harmonic transition-state theory on RPBE//rev-vdW-DF2 run on the reaction Mo(N(CH3)2)4* → Mo(CH3NCH2)(N(CH3)2)3* + H* on Mo(110) precovered with 14.3 Si per nm², 1.75 nm² cell (remark: includes a transfer of charge that depends on the cell, and is probably overstated) finished: log₁₀ of the forward rate constant k_f (s⁻¹) at 200 °C = 4.2, log₁₀ of the forward rate constant k_f (s⁻¹) at 300 °C = 5.6, log₁₀ of the forward rate constant k_f (s⁻¹) at 400 °C = 6.4